Compound, Case, Method, Remark, ΔE‡ (forward) [eV], "Ea,rev [eV]", Reaction energy [eV]
Si_3≡C• defect near the interface of SiO2 on the polar faces of 4H-SiC, "0.8 Å into the 4H-SiC from interface 2, the C face, (000-1), of 4H-SiC against SiO2, total charge 0, reaction: C• + NH3 → C-NH2 + H", LC-ωPBE, one path at one site in one model; not checked against measurements, 2.03, 1.09, 0.94
missing O atom near the interface of a SiO2 film on Si(110), "5.0 Å into the amorphous SiO2 from interface 1, total charge 0, reaction: Si-Si + H2 → Si-H + H-Si", r²SCAN, one path at one site in one model; not checked against measurements, 2.03, 2.57, -0.54
a regular O atom near the interface of Al2O3 on cation-terminated In0.5Ga0.5As(001), "1.2 Å into the amorphous Al2O3 from interface 1, the upper cation-terminated (001) face of In0.5Ga0.5As against Al2O3, total charge +1, reaction: H in a bond of the channel → H on the interface's O", r²SCAN, one path at one site in one model; the bonds that change differ from those named; not checked against measurements, 1.17, 1.55, -0.38